r²SCAN run on MnIrBe2 in Fm-3m finished: magnetization M = 0.00 μ_B/atom
r2SCAN+rVV10 run on triclinic In2SiTe5 in P-1, no spin finished: atomic volume = 35.3 Å³/atom
r²SCAN run on cubic TiMn2Rh in Fm-3m finished: enthalpy of formation = -0.27 eV/atom
r2SCAN+D4 run on Te in Pm-3m finished: K0 = 56 GPa; vs measured: Te (P3121): bulk modulus 23 GPa (298 K)
r²SCAN run on Cu2Ga2O5 in P-1 finished: maximum local magnetic moment = 0.60 μ_B, magnetic polarization J = 0.00 T, FM stabilisation energy against the most favourable competing order = -44 meV per magnetic atom
r2SCAN+rVV10 run on monoclinic Te2S in C2 finished: atomic volume = 30.5 Å³/atom
r²SCAN run on HfCo3 in Cmcm (remark: the magnetic order is undecided) finished: magnetization M = 0.81 μ_B/atom; vs measured: HfCo3 (C15, Fd-3m): saturation moment per atom 0.09 μB
r2SCAN+rVV10 run on triclinic CuZrSbO5 in P1 finished: enthalpy of formation = -2.02 eV/atom
r²SCAN run on KCoO2 in P1 finished: calculated direct band gap = 0.54 eV
HSE run on rhombohedral Fe2GaVO6 in R3 finished: enthalpy of formation = -2.03 eV/atom
r2SCAN+rVV10 run on monoclinic Sc2Ge2Te5 in P21/m finished: enthalpy of formation = -0.81 eV/atom
r²SCAN run on Zn2AuInO4 in P-6m2 (remark: the crystal is unstable) finished: energy to release solid Zn = 2.86 eV per Zn atom
r2SCAN+U run on hexagonal ScB3O6 in P63/mmc finished: calculated bandgap energy = 3.71 eV
HSE run on orthorhombic PdTiO4 in Cmmm finished: calculated bandgap energy = 1.30 eV
r2SCAN+rVV10 run on triclinic Hg3Bi2P4 in P1 finished: enthalpy of formation = 0.02 eV/atom
r²SCAN run on rhombohedral NiPd in R-3m finished: K0 = 185 GPa